{"compound": "bare Ru(0001)", "system": "reaction HfCp(NMe2)3 → C11H22HfN3* + H* (by C-H scission; HfCp(NMe2)3 = (cyclopentadienyl)tris(dimethylamido)hafnium) at a full inhibitor layer of methanesulfonic acid (bound by MeSO3H → CH3SO3* + ½ H2; 5.7 per nm²), less one molecule per cell,, 1.57 nm² cell", "method": "r2SCAN+rVV10", "remark": "the inhibitors move aside, over an unknown barrier", "Bader charge of the reacting C atom at the transition state [e]": 0.60, "Bader charge of the reacting H atom at the transition state [e]": -0.14}
{"compound": "bare Mo(110)", "system": "reaction Ru(EtCp)2 → C14H17Ru* + H* (by C-H scission; Ru(EtCp)2 = bis(ethylcyclopentadienyl)ruthenium) at a full inhibitor layer of pyridine (bound by pyridine → C5H4N* + ½ H2; 4.6 per nm²), less one molecule per cell,, 1.54 nm² cell", "method": "r2SCAN+rVV10", "remark": "the inhibitors move aside, over an unknown barrier", "Bader charge of the reacting C atom at the transition state [e]": -0.24, "Bader charge of the reacting H atom at the transition state [e]": -0.20}
{"compound": "clean W(110)", "system": "reaction phenol → C6H5O* + H* (by C-H scission), in-plane cell area 1.13 nm²", "method": "r2SCAN+rVV10", "Bader charge of the reacting C atom at the transition state [e]": -0.46, "Bader charge of the reacting H atom at the transition state [e]": -0.14}
{"compound": "clean Pt(111)", "system": "reaction Hf(NMe2)4 → C8H23HfN4* + H* (by C-H scission; Hf(NMe2)4 = tetrakis(dimethylamido)hafnium) at a full inhibitor layer of trimethoxy(propyl)silane (bound by Si(nPr)(OMe)3 → SiC6H15O3* + ½ H2; 1.8 per nm²), less one molecule per cell,, in-plane cell area 1.67 nm²", "method": "r2SCAN+rVV10", "Bader charge of the reacting C atom at the transition state [e]": 0.25, "Bader charge of the reacting H atom at the transition state [e]": 0.06}
{"compound": "pristine (100) surface of TiN", "system": "reaction Hf(NMe2)4 → C8H23HfN4* + H* (by C-H scission, on the surface's metal atoms; Hf(NMe2)4 = tetrakis(dimethylamido)hafnium) at a full inhibitor layer of butanal (bound by butanal → C4H7O* + ½ H2; 5.6 per nm²), less one molecule per cell,, in-plane cell area 1.78 nm²", "method": "r2SCAN+rVV10", "remark": "an unconfirmed saddle", "Bader charge of the reacting C atom at the transition state [e]": 0.19, "Bader charge of the reacting H atom at the transition state [e]": -0.28}
{"compound": "otherwise H-covered 4H-SiC(11-20)", "system": "reaction SiHCl3(g) → SiHCl2* + Cl* (dissociative adsorption; SiHCl2 goes to the C atom and Cl to the Si atom) at two bonded surface atoms (bare Si and bare C), 1.07 nm² cell", "method": "r2SCAN+rVV10", "Bader charge of the reacting C atom at the transition state [e]": -2.74, "Bader charge of the reacting Cl atom at the transition state [e]": -0.78}